First-principles data

CuGa3P2Se2 [P-4m2], temperature: 600, carriers: holes, doping: 19
functional: r2SCAN meta-GGA
AMSET peak σS² along the most favorable axis divided by σS² along the least favorable axis at equal p-type doping and 600 K: 14.5
peak p-type ZT at 600 K with an assumed lattice thermal conductivity: 0.78
deformation potential constant for holes: 1.8 eV
high-frequency dielectric constant used as input to AMSET: 9.4
total (electronic + ionic) dielectric constant passed to AMSET: 11.6
effective polar optical phonon energy ħω_po: 37 meV

Cu2MgGeTe4 [I-42m, no. 121], temperature: 600, carriers: holes, doping: 19
functional: r2SCAN meta-GGA
AMSET peak σS² along the most favorable axis divided by σS² along the least favorable axis at equal p-type doping and 600 K: 1.0
peak p-type ZT at 600 K with an assumed lattice thermal conductivity: 1.01
deformation potential constant for holes: 1.6 eV
high-frequency dielectric constant used as input to AMSET: 12.4

Si3As4 [P-43m, no. 215], temperature: 600, carriers: holes, doping: 19
functional: r2SCAN meta-GGA
AMSET peak σS² along the most favorable axis divided by σS² along the least favorable axis at equal p-type doping and 600 K: 1.0
peak p-type ZT at 600 K with an assumed lattice thermal conductivity: 2.80
deformation potential constant for holes: 1.3 eV
high-frequency dielectric constant used as input to AMSET: 13.6

chalcopyrite CuAlSe2, temperature: 600, carriers: holes, doping: 19
functional: r2SCAN meta-GGA
AMSET peak σS² along the most favorable axis divided by σS² along the least favorable axis at equal p-type doping and 600 K: 1.1
peak p-type ZT at 600 K with an assumed lattice thermal conductivity: 0.56
deformation potential constant for holes: 0.9 eV
high-frequency dielectric constant used as input to AMSET: 7.0
total (electronic + ionic) dielectric constant passed to AMSET: 8.9
effective polar optical phonon energy ħω_po: 40 meV

hexagonal antiperovskite Ba3BiN, temperature: 600, carriers: holes, doping: 19
functional: r2SCAN meta-GGA
AMSET peak σS² along the most favorable axis divided by σS² along the least favorable axis at equal p-type doping and 600 K: 2.1
peak p-type ZT at 600 K with an assumed lattice thermal conductivity: 0.23
deformation potential constant for holes: 1.6 eV
high-frequency dielectric constant used as input to AMSET: 9.7

beta-FeSi2, temperature: 600, carriers: holes, doping: 19
functional: r2SCAN meta-GGA
AMSET peak σS² along the most favorable axis divided by σS² along the least favorable axis at equal p-type doping and 600 K: 1.8
peak p-type ZT at 600 K with an assumed lattice thermal conductivity: 0.84
deformation potential constant for holes: 1.8 eV
high-frequency dielectric constant used as input to AMSET: 21.0
total (electronic + ionic) dielectric constant passed to AMSET: 39.2
effective polar optical phonon energy ħω_po: 57 meV